When AgHg2InSe3S [Cm] is calculated with SCAN0 (remark: doubtful: it includes the strain energy of another functional's geometry), the formation energy referenced to the I-42m phases of AgHg2InS4 and AgHg2InSe4 is 1.614 meV per atom.
We ran mBEEF on AgHg2InSeS3 [Cm] and found that its formation energy referenced to the I-42m phases of AgHg2InS4 and AgHg2InSe4 is 2.420 meV per atom.